Simulation summary

## reaction NH2* + O* → NH* + OH* on the Mo(110) surface
optB88-vdW//rev-vdW-DF2 results
remark: not checked against measurements
Δ_rE for separately adsorbed species: 0.22 eV

## the reaction SiHOC(CH3)(CHC(CH3)(O))* → SiOC(CH3)(CHC(CH3)(O))* + H* on Cu(111)
RPBE//rev-vdW-DF2 results
remark: not checked against measurements
Δ_rE for separately adsorbed species: -0.01 eV

## reaction CH3CHO* + O* → CH2CHO* + OH* on the Ru(0001) surface
optB88-vdW//rev-vdW-DF2 results
remark: not checked against measurements
Δ_rE for separately adsorbed species: 0.34 eV

## elementary step cyclo[CH2CH2CH2CHCH2CH2CHCH]* → 1,5-COD* + H* over Rh(211), cod: 1,5-cyclooctadiene
optB88-vdW//rev-vdW-DF2 results
remark: not checked against measurements
Δ_rE for separately adsorbed species: -0.52 eV

## the reaction SiClI3* → SiClI2* + I* on Si-terminated ZrSi2(021) (axes c < a < b)
RPBE//rev-vdW-DF2 results
remark: not checked against measurements
Δ_rE for separately adsorbed species: -1.74 eV

## decomposition of surface-bound cyclo[CH(SiCl2)CHCHCHCH] to surface cyclopentadienyl and surface SiCl2 on CoSi2(110) terminated by both Co and Si
r2SCAN+rVV10//rev-vdW-DF2 results
remark: not checked against measurements
Δ_rE for separately adsorbed species: 0.36 eV

## RhH(PF3)(a) → RhH(a) + PF3(a), RhAl(110), Al/Rh termination
r2SCAN+rVV10//rev-vdW-DF2 results
remark: this method puts whole depositions too far uphill
Δ_rE for separately adsorbed species: 0.27 eV

## reaction Ti(CH3CH(CH3)O)* → Ti* + CH3CH(CH3)O* on Al-terminated γ-TiAl(110)
rev-vdW-DF2 results
remark: this method puts whole depositions too far uphill
Δ_rE for separately adsorbed species: 0.64 eV

## WOCl4* + H* → WOCl3* + HCl* on Si-terminated tetragonal WSi2(112)
rev-vdW-DF2 results
remark: this method puts whole depositions too far uphill; the surface itself rearranges
Δ_rE for separately adsorbed species: 0.65 eV

## CH3Cl(ads) → CH3(ads) + Cl(ads) on Si-terminated RhSi(011) (MnP type, axes b < a < c)
rev-vdW-DF2 results
remark: not checked against measurements
Δ_rE for separately adsorbed species: -1.94 eV

## otherwise clean Si(001)-2×1, with one As atom just under the site, reaction H* + H* → H2(g) (recombinative desorption) at the two atoms of one dimer (Si-H and Si-H), 2.36 nm² cell
HSE06-D3(BJ)//r2SCAN+rVV10 results
remark: not checked against measurements; its electronic state is in doubt
reaction energy with products at infinite separation: 2.13 eV
ΔE_rxn (adsorbed products, before desorption): 2.04 eV
desorption energy of the gaseous product: 0.10 eV

## reaction SiH2I* → SiH2* + I* on Ru/Si-terminated CsCl-type RuSi(110)
r2SCAN+rVV10//rev-vdW-DF2 results
remark: not checked against measurements
Δ_rE for separately adsorbed species: -0.09 eV

## H-covered Si(001)-2×1, reaction H* + H* → H2(g) (recombinative desorption; both atoms leave one Si atom) with both atoms from the first of two neighbouring top atoms that aren't dimerised (SiH-H and GeH-H), 2.36 nm² cell
RPBE//r2SCAN+rVV10 results
remark: not checked against measurements
reaction energy with products at infinite separation: 1.20 eV
ΔE_rxn (adsorbed products, before desorption): 1.67 eV

## reaction Ni(tmeda)Cl* → NiCl* + tmeda* on Ni/Si-terminated NiSi(111), tmeda: tetramethylethylenediamine
rev-vdW-DF2 results
remark: this method puts whole depositions too far uphill
Δ_rE for separately adsorbed species: -0.21 eV

## the reaction cyclo[CH2CH2CHCHCH]* → CpH* + H* on Ni-terminated δ-Ni2Si(100) (axes b < a < c)
rev-vdW-DF2 results
remark: not checked against measurements
Δ_rE for separately adsorbed species: -0.32 eV

## Co(cyclo[C(CHCH3)CHCHCHCH])* → Co* + cyclo[C(CHCH3)CHCHCHCH]* on Al/Co-terminated CoAl(110)
rev-vdW-DF2 results
remark: this method puts whole depositions too far uphill; the program warned about an electronic state
Δ_rE for separately adsorbed species: 0.50 eV

## reaction Ti(N(CH3)2)* → Ti(CH3NCH2)* + H* on Si/Ti-terminated Ti5Si3(0001)
optB88-vdW//rev-vdW-DF2 results
remark: this method puts whole depositions too far uphill; the program warned about an electronic state
Δ_rE for separately adsorbed species: -1.55 eV

## the reaction Ir(acac)3* + H* → Ir(acac)2* + Hacac* on Al/Ir-terminated IrAl(110), Hacac: acetylacetone (enol), acac: acetylacetonate
optB88-vdW//rev-vdW-DF2 results
remark: this method puts whole depositions too far uphill
Δ_rE for separately adsorbed species: -1.67 eV

## amorphous HfO2 surface with an OH density of 6.7 nm⁻², reaction O-H* + Hf(MeCp)2Me(OMe) → O-Hf(MeCp)2(OMe)* + CH4 (Hf(MeCp)2Me(OMe) = methoxo(methyl)bis(methylcyclopentadienyl)hafnium) at a full inhibitor layer of trimethoxy(propyl)silane (bound by Si(nPr)(OMe)3 + H* → SiC5H13O2* + CH4O; 2.5 per nm²), less one molecule per cell,, 1.19 nm² periodic slab model
HSE06-D3(BJ)//r2SCAN+rVV10 results
remark: not checked against measurements; one patch of a glass that a learned potential made
final-state energy with products adsorbed, relative to reactants at infinite separation: -1.25 eV
reaction energy including product desorption, relative to the separated reactants: -1.35 eV

## the reaction CH3CH2CH3* → CH3CH2CH2* + H* on Si-terminated tetragonal MoSi2(112)
optB88-vdW//rev-vdW-DF2 results
remark: not checked against measurements
Δ_rE for separately adsorbed species: -0.75 eV

## bare TiN(100) slab, reaction [C2H5O]* + Mo(NtBu)2(NMe2)2 → NMe2* + [C2H5O]Mo(NtBu)2(NMe2) (Mo(NtBu)2(NMe2)2 = bis(tert-butylimido)bis(dimethylamido)molybdenum) at a full inhibitor layer of ethanol (bound by EtOH → C2H5O* + ½ H2; 6.7 per nm²), less one molecule per cell,, 1.78 nm² periodic slab model
rev-vdW-DF2//r2SCAN+rVV10 results
remark: not checked against measurements
final-state energy with products adsorbed, relative to reactants at infinite separation: -0.22 eV
reaction energy including product desorption, relative to the separated reactants: 0.43 eV

## SiBr2CH3* → CH3* + SiBr2* on Si-terminated TaSi2(10-12)
r2SCAN+rVV10//rev-vdW-DF2 results
remark: not checked against measurements
Δ_rE for separately adsorbed species: 0.06 eV

## H2* + Cl* -> HCl* + H* step on the Co(0001) slab
rev-vdW-DF2 results
remark: not checked against measurements
Δ_rE for separately adsorbed species: 1.03 eV

## elementary step cyclo[CCHCH(O)CHCHCH]* → cyclo[CCH(O)CHCCHCH]* + H* on the W(110) surface
rev-vdW-DF2 results
remark: not checked against measurements
Δ_rE for separately adsorbed species: 0.19 eV